Crystal, Space group, System, Functional, Remark, "Near-Fermi-level density of states (DOS, window half-width ≈ 0.4 eV) [states/eV per atom]"
RuCuAl₄, "R-3m, rhombohedral", "V_Ru⁰ center, 24-atom cell", DFT (PBEsol), -, 0.383
HfTi₂N₃, "P-3m1, trigonal", "Ti_Hf⁰ center, 24-atom cell", DFT (PBEsol), -, 0.379
LiHg₃, "P6₃/mmc, hexagonal", "Hg_Li⁰ center, 24-atom cell", DFT (r2SCAN), doubtful, 0.252
ordered SnSSe₀.₅Te₀.₅, "P3m1, trigonal", "In_Sn center (next to 3 S and 3 Se), 1 in 8", vdW-DF-C09, -, 0.306